First-principles data

formula; space group; theory; remark; E_form [eV atom⁻¹]
rhombohedral KZn2BSe3Cl2; R32, #155; LDA; -; -0.80
tetragonal IrSn2; P42/mnm, #136; rSCAN; doubtful: it includes the strain energy of another functional's geometry; -0.24
orthorhombic BaReN3; Cmcm, #63; r2SCAN; -; -0.45
tetragonal Ni6GeAs; P4/mmm, #123; N12; -; -0.40
orthorhombic Ag3Au3TaNbS8; C222, #21; BLYP; -; -0.49
WMoPt2; Cmmm; MS2; -; -0.26
Ca2Cu3; Immm; PET-OMat-S (machine-learned potential); -; -0.14
Sn3P4; P-43m; MS2; doubtful: it includes the strain energy of another functional's geometry; 0.04
monoclinic Hf2ZrN; C2, #5; PBEsol; -; -1.03
orthorhombic ordered PbSnSe0.5STe0.5; Pmmm, #47; HSE06; -; -0.40
tetragonal ordered AlP0.25As0.75; P-4m2, #115; PBEsol+D3(BJ); -; -0.39
orthorhombic ZrMoN2; Amm2, #38; optB86b-vdW; doubtful: it includes the strain energy of another functional's geometry; -1.17
orthorhombic Y2RhAuAl4; Amm2, #38; LDA; doubtful: it includes the strain energy of another functional's geometry; -0.80
hexagonal CaCuAs; P63/mmc, #194; PET-OMAD-S (machine-learned potential); -; -0.82
CsKTe; P4/nmm; r2SCAN; -; -1.24
trigonal Nb2Ta4Mo3; P-3m1, #164; LDA; doubtful: it includes the strain energy of another functional's geometry; -0.08
orthorhombic MgGaAsO; Pca21, #29; optPBE-vdW; -; -1.37
trigonal Cs3F2I; P-3m1, #164; r2SCAN; -; -2.48
tetragonal Be2Zn3S4Se; I-4m2, #119; r2SCAN; -; -1.01
Cd2HfO4; C2/m; SevenNet-l3i5+D3(BJ) (machine-learned potential); -; -2.08
ScAuO2; P63/mmc; r²SCAN+D3(BJ)-ATM; -; -2.45
orthorhombic ordered ZnS0.8Te0.2; Imm2, #44; r2SCAN; -; -0.87
tetragonal KNaLiVTe4; I-4, #82; LDA; -; -0.56
hexagonal Zr3In; P63/mmc, #194; MS1; -; -0.29